Computed values

According to RPBE, an O vacancy in the near-interface region of SiO2 on polar-face GaN (6.1 Å into the amorphous SiO2 from interface 1, the Ga face, (0001), of GaN against SiO2, total charge 0, reaction: Si-Si + a free H atom → Si• + H-Si, or a bridge of H) (remark: one path at one site in one model; the start was held apart, and is no minimum; not checked against measurements) has a total-energy change from initial to final state of -1.63 eV.
At the r²SCAN+rVV10 level, Bi_5 on bare Si(100)-p(2×2) with tilted (buckled) dimers (lowest heaped or upright form) shows a closest Bi···Bi contact within the cluster of 3.02 angstrom, a shortest distance to a surface Si atom of 2.65 angstrom, a net Bader charge of the cluster of 0.20 e, a net spin magnetization of the cluster by Hirshfeld partitioning of 0.0 μB and an E_adh (vs. isolated cluster at its as-adsorbed geometry, positive if bound) of 7.73 eV.
According to HSE06+D3(BJ)//r²SCAN+rVV10, adsorbed Sn cluster of size n = 4 on an isolated MoS2 monolayer with a 1/16 fraction of S vacancies in its top S plane (lowest form found, unreacted with the surface) (remark: the same calculation in r2SCAN+rVV10 missed its lab check; each separated part has a vacancy of its own; the flat form isn't level) has a binding energy per atom relative to isolated adatoms (positive = bound) of -0.69 eV and an E_frag (2 + 2 atoms, fragments adsorbed) of -1.12 eV.
According to PBEsol ΔSCF on r²SCAN+rVV10 geometries, a C atom (in a molecule with no bond to the surface; bonded to N and 3 C; one of 2 alike) of intact adsorbed W(NtBu)2(NMe2)2 on low-cristobalite SiO2 (101) facet terminated by single silanols at 4.9/nm² (coverage 0.61 per nm²) (remark: its lab check passed, but had no case like this) has a C 1s binding energy (referenced to the vacuum level of the adsorbate-free surface, calibrated to one measured line) of 291.36 eV.
According to r2SCAN, an In atom (with a share of the trapped electrons; neighbours O at 2.04, 2.07, 2.09 and 2.12 Å; nearest metal In at 3.14 Å; 5.09 Å from the defect) at interstitial H (charge -1; as a hydroxyl; nearest metals In at 2.5 Å, In at 2.7 Å, In at 2.9 Å, In at 2.9 Å and In at 3.1 Å) in amorphous In2O3 (remark: a learned potential made the glass; the structure isn't a minimum in HSE06; it may ionize in a larger cell; metals trap two of the electrons, and in HSE06 such forms are almost never as stable as charge +1) has a gain ΔNs in sphere-integrated s-state occupation, referenced to the same atom in the defect-free system of 0.04.
At the r²SCAN+rVV10 with HSE06 band edges level, P on Te's site in rhombohedral Bi2Te3 (R-3m) (on the 6c site with 3 Bi + 2 Te neighbours at a mean 3.36 Å, in the growth that favours it most, with chemical potentials relative to the elements of 0 eV for P and -0.45 eV for Te) (remark: not checked against measurements) shows a formation energy (charge +1, Fermi level at VBM) of 1.30 eV, a formation energy (charge -1, Fermi level at VBM) of 1.10 eV and a defect formation energy at mid-gap of 0.68 eV.
According to r²SCAN+rVV10, the initially bare SrO-terminated tetragonal SrTiO3(001) surface with 2 Cl in place of each of 5.0 O per nm² (1.21 nm² cell) (remark: a rebuilt layer, which a real surface needn't reach; from a provisional projection) has a mean Cl–Ti bond ICOHP for added Cl coordinated by 3 Sr and 1 Ti atoms of -1.83 eV, an average Cl–Ti bond order (ICOBI) for added Cl coordinated to 3 Sr and 1 Ti of 0.29, an avg. Cl–Sr ICOHP, added Cl bonded to 3 Sr and 1 Ti of -0.86 eV and a mean Cl–Sr BO from ICOBI for added Cl bound to 3 Sr and 1 Ti of 0.10.
At the r2SCAN level, Nb diffusion along the Σ7 (321)[-111] symmetric tilt grain boundary in bcc Mo (remark: this method missed its lab check) shows a Q ∥ [-111] (incl. any defect formation) of 3.14 eV and a Q ∥ [1-45] (incl. any defect formation) of 3.73 eV.
According to r²SCAN+rVV10, a freestanding corundum-type Al2O3 (α phase, R-3c) nanosheet with (0001) faces and a thickness of 7 cation layers (indexed on a 4.8 × 4.8 × 13.0 Å cell, 2×2 cell, bare, doped with 1 Ga for Al per 78 Å² cell, dopants in the outermost cation layer) (remark: not checked against measurements) has a dopant-induced mean bond-vector change of cation layer 7 (layers counted from the face near the dopants) of 0.00 angstrom.
At the PBEsol ΔSCF on HSE06 geometries level, an O atom (bonded to 3 Al at 1.81 to 1.97 Å; 1.6 Å from the defect's centre; 3.4 Å into the amorphous Al2O3 from the interface at the N face (000-1) of GaN) at interstitial H (charge +1; 2.1 Å into the amorphous Al2O3 from the interface at the N face (000-1) of GaN) in a stack of GaN(0001)–Al2O3 interface structure (remark: atoms' shifts narrowly missed their lab check; one small model of the interface; the glass has partly ordered; includes a wider rearrangement of the stack) shows an O 1s core-level shift with respect to the mean binding energy in the interior of a-Al2O3 without the defect of 0.73 eV, an initial-state contribution to the O 1s core-level shift relative to the mean line position inside defect-free amorphous Al2O3 of 0.91 eV and an O 1s binding energy shift arising from final-state effects, relative to the average line inside the amorphous Al2O3 in the absence of the defect of -0.18 eV.
At the LAK on r²SCAN geometries level, an O atom (bonded to 3 Ga; 2.72 Å from the defect) at interstitial H (charge +1; as a hydroxyl; nearest metals Ga at 2.3 Å, Ga at 2.4 Å, Ga at 2.7 Å, Ga at 2.9 Å and Ga at 3.1 Å) in a-Ga-Zn-O (cation ratio Ga:Zn = 5:1) (remark: such values missed their lab check; a learned potential made the glass) shows an electric quadrupole coupling constant C_Q of the O-17 nucleus of 4.35 MHz.
At the PBEsol ΔSCF on r²SCAN+rVV10 geometries level, a Cl atom (bonded to 3 Pd of the surface) of the adsorbed product of the step TiCl4 → TiCl3* + Cl* on Pd(111) (clean surface) (coverage 0.95 per nm²) (remark: its lab check passed, but had no case like this; the product may have lower forms) shows a binding energy of the Cl 2p3/2 photoemission line (zero at the Fermi level, calibrated using one measured line) of 198.12 eV.
According to PBEsol at r²SCAN's lattice, substitutional Hf on the Ge site complexed with substitutional P on the Ge site in α-quartz germania (charge +1, C1 symmetry, local vibrational mode: the 2nd highest of 9, mainly a stretch of O-P) (remark: its lab check passed, but had no case like this) has a harmonic wavenumber of 1061 cm-1.
According to LAK ΔSCF on r²SCAN geometries, a hydroxyl's O at interstitial H (charge -1; with two electrons trapped on metals) in a-In-Zn-O (cation ratio In:Zn = 1:2) (remark: a learned potential made the glass; most sites may ionize in a larger cell; most sites include a lasting rearrangement of the glass; most sites are probably less stable than at charge +1) has a 1-standard-deviation spread of the O 1s XPS chemical shift over 29 sites of 0.44 eV.
At the HISS level, the Si-site vacancy in the interface region of SiO2 on a 4H-SiC(1-100) substrate (0.2 Å into the 4H-SiC from interface 2, at a site bonded to 3 C + 1 O, Fermi level at the VBM of 4H-SiC, against Si) (remark: one site in one model; a broken-symmetry spin state; not checked against measurements) shows a formation energy, charge state -1 of 10.92 eV.
At the r2SCAN level, interstitial hydrogen in amorphous indium–gallium–tin–zinc oxide, In:Ga:Sn:Zn = 2:1:1:2 (charge +1, as a hydroxyl whose O is bonded to Sn at 2.20 Å, Zn at 2.28 Å, In at 2.44 Å, with the next O 2.73 Å from H) (remark: a learned potential made the glass; this method's wavenumbers just missed their lab check) shows a harmonic ν(O-H) of 3745 cm-1, an O–H distance of 0.966 angstrom and a net charge on H by Bader partitioning of 0.55 e.
At the r²SCAN on r²SCAN+rVV10 geometries level, a substrate-free ZrO2 film 6 cation layers thick, cut parallel to the (-111) plane of the monoclinic P21/c crystal (with 2 H2O taken up on each face, doped with 1 Al for Zr and 1 interstitial H per 44 Å² cell, dopants in the second cation layer) (remark: not checked against measurements; sensitive to the arrangement of H) shows a ΔE_vac(doped) − ΔE_vac(undoped) with ΔE_vac taken as dopant-side face minus far face of -0.11 eV.
According to PBEsol on r²SCAN geometries, Cr migration by the vacancy mechanism in Ni2Al3 (P-3m1) (on Al's site, paired with a vacancy of Al, rich limits set by the pure elements or spontaneous vacancies, ignoring other compounds) (remark: the same calculation in r2SCAN missed its lab check; an upper bound; diffusion in real samples may be far faster) has an Ea for diffusion, equilibrium cv, Ni-rich of 2.67 eV and an Ea for diffusion, equilibrium cv, Al-rich of 3.71 eV.
According to r²SCAN+rVV10, a slab model of the orthorhombic Pca21 Hf0.5Zr0.5O2 (100) surface (free-standing, 6 cation layers) (polar axis c, Hf and Zr in alternate planes, with 2 NH3 taken up on each face per 26 Å² cell) (remark: not checked against measurements) has a (d_2,3 − d_bulk)/d_bulk for cation planes numbered from the +P face of 0.9 %, a (d_3,4 − d_bulk)/d_bulk for cation planes numbered from the +P face of 0.5 %, a (d_4,5 − d_bulk)/d_bulk for cation planes numbered from the +P face of 1.0 % and a (d_5,6 − d_bulk)/d_bulk for cation planes numbered from the +P face of 3.3 %.
At the r2SCAN level, an O atom (bonded to 4 Zn; 3.25 Å from the defect) at an O vacancy holding one H (charge -1; as H on metal; the missing O was bonded to 4 Zn; nearest metals Zn at 1.9 Å, Zn at 2.0 Å, Zn at 2.1 Å, Zn at 2.2 Å and Zn at 3.4 Å) in a-Ga-Zn-O (cation ratio Ga:Zn = 1:5) (remark: not checked against measurements; a learned potential made the glass; it may ionize in a larger cell; metals trap two of the electrons, and in HSE06 such forms are almost never as stable as charge +1; without the cell's charged background, about 0.2 eV higher per unit of positive charge; with the core hole its sign may differ) shows an initial-state chemical shift of the O 1s binding energy from its mean in the defect-free film of 0.06 eV and an initial-state ΔBE(O 1s) vs. the same atom without the defect of -0.07 eV.
At the binary-encounter-Bethe (BEB) theory on G0W0 levels//ωB97X-D3(BJ) level, gaseous Ga(NMe2) (name: (dimethylamido)gallium) (remark: not checked against measurements) shows a total electron ionization cross section at 70 eV of 12.2 Å², a total electron ionization cross section at 100 eV of 11.9 Å², a total electron ionization cross section at 200 eV of 9.53 Å², a total electron ionization cross section at 500 eV of 5.79 Å² and a total electron ionization cross section at 1000 eV of 3.61 Å².
According to rev-vdW-DF2, solid Ti(C9H19O4Si2)2(OSiMe3)2 (C9H19O4Si2 has SMILES C[Si](C)(C)OC(=O)C=C([O-])O[Si](C)(C)C) (molecular crystal, space group C2/c, 2 formula units per primitive cell, hypothetical packing copied from the Zr analogue) (remark: this method missed its lab check on differences between like compounds) has a ZPE(gas) − ZPE(crystal) of -4.7 kJ/mol.
At the DD-r²SCAN level, substitutional Al on the Ga site complexed with an O interstitial in monoclinic IGZO (P2/m) (with its cations ordered, net spin 0 μB at charge +2 and 1 μB at charge +1) (remark: one vibration describes it poorly; such values missed their lab check) shows an energy of the effective phonon mode at charge +2, 1D configuration coordinate for the +2/+1 transition of 44 meV and an energy of the effective phonon mode at charge +1, 1D configuration coordinate for the +2/+1 transition of 32 meV.
At the LAK on r²SCAN geometries level, a Zn atom (bonded to 3 O; to 4 O without the defect; 1.74 Å from the defect) at an O vacancy (charge 0; the missing O was bonded to 1 In, 1 Ga and 2 Zn; nearest metals Ga at 1.6 Å, Zn at 1.7 Å, In at 2.1 Å, Zn at 2.6 Å and Ga at 3.3 Å) in amorphous oxide with a metal composition of In:Ga:Zn = 1:1:4 (remark: such values missed their lab check; a learned potential made the glass) shows a ⁶⁷Zn quadrupole coupling constant (C_Q) of -12.8 MHz.
According to a mean-field microkinetic model on rev-vdW-DF2 (worse than guessing on published processes), thermal ALD of MoSi2 on Mo/Si-terminated tetragonal MoSi2(110) from Mo(N(CH3)2)4, then SiH3CH3 (doses: 10 Pa for 2 s then 100 Pa for 10 s, with 5 s purges) (remark: this model missed its lab check; growth from the precursor alone may be false; the model has no sink for the precursor's carbon, so any that stays limits growth; saturation is unsure, as dense layers rebuild the surface; no growth of MoSi2, with solid C favoured; that may be false, as this functional puts deposition too far uphill; not yet steady) has a net growth per cycle (GPC) of Mo at 200 °C of 0.00 atoms/nm² and a net growth per cycle (GPC) of Si at 200 °C of 0.00 atoms/nm².
At the r²SCAN+rVV10 level, a short-circuited metal-ferroelectric-metal capacitor with (001)-oriented Pca21 Hf0.5Zr0.5O2 and RuAl(110) electrodes (8 cation planes thick, ordered alloy, CsCl-type RuAl strained to fit the film, abrupt single-domain model, polarization counted from cubic fluorite, with 1 O added for each outermost cation at its top interface, polarized away from the top interface) (remark: not checked against measurements; an electrode reconstructed) shows a polarization along the film normal for the mid-film structure at zero electric field, with respect to cubic fluorite of 54.7 μC cm⁻², an electric displacement field at the center of the film of 54.8 μC cm⁻² and an out-of-plane strain at the film centre with respect to bulk constrained to the same in-plane lattice of -0.1 %.
At the r²SCAN-D4/SMD//B3LYP-D4 level, the aqueous oxidation of the Si-Si bond of SiH3-SiH3 (a cluster model of silicon) by H2O2 with HCl (3 further explicit waters, etchant at 1 mol/L, its parts already together, multistep oxidation) (remark: this method missed its lab check; the vibrations don't confirm a saddle) shows a Gibbs free energy of activation ΔG‡ at 25 °C for the greatest climb from the reactants or any previously reached minimum of 130.6 kJ/mol and a log10 of the Eyring rate constant per bond (s⁻¹) at 25 °C and 1 M preassociated etchant of -10.1.
According to PBEsol, the band of the symmetric C-H stretch of CH3 bonded to N (5 modes per cell) at the reacting site after the step O-H* + Hf(NMe2)4 → O-Hf(NMe2)3* + HNMe2 on OH/H-terminated AlN(10-10) (one OH on each surface Al, one H on each surface N) (0.9 nm² cell) (remark: the product may have lower forms) has a mean bond length ⟨r⟩ of the stretching bonds of 1.115 angstrom.
According to r²SCAN-D4/SMD//B3LYP-D4, aqueous scission of the Si-Si bond in Si(OH)-Si by HF2⁻ together with NH4⁺ at the corner of a 10-atom silicon cage terminated with H, a cluster model of Si (111) (3 further explicit waters, etchant at 1 mol/L, its parts already together, associative path) (remark: this method missed its lab check; the change with temperature is unreliable) has a log10 of the Eyring rate constant per bond (s⁻¹) at 80 °C and 1 M preassociated etchant of 0.6.
According to r2SCAN, an O atom (bonded to 4 In at 2.13 to 2.44 Å) in a-In-Zn-O (cation ratio In:Zn = 5:1) (defect-free, quenched sample 7) (remark: such values missed their lab check; a learned potential made the glass) has an electric quadrupole coupling constant C_Q of the O-17 nucleus of 2.14 MHz and an EFG asymmetry parameter η of 0.59.
At the HISS level, interstitial H near the Al2O3/Ge(001) interface (0.9 Å into the amorphous Al2O3 from interface 1, the upper (001) face of Ge against Al2O3, bonded to 1 O at charge +1, bonded to 1 O at charge -1) (remark: one site in one model; shallow levels aren't counted; includes a wider rearrangement of the stack; the H stays a proton, with its electrons on the stack's own atoms) shows a q(EF = E_VBM), Ge of 1 e and a charge state of lowest formation energy at the Ge conduction band minimum of -1 e.
According to PBEsol on r²SCAN+rVV10 geometries, a short-circuited TiN(111)/ZrO2(001)/TiN(111) capacitor with a polar Pca2_1 film and Ti-terminated electrodes (8 cation planes thick, rock-salt TiN strained to fit the film, abrupt single-domain model, polarization counted from cubic fluorite, with 1/2 F added for each outermost cation at its top interface, polarized away from the top interface) (remark: not checked against measurements; a band edge is near the Fermi level in r2SCAN+rVV10, so carriers may spill into the film) has an out-of-plane electric field E_film (negative if opposed to the polarization P) of -2.1 MV/cm.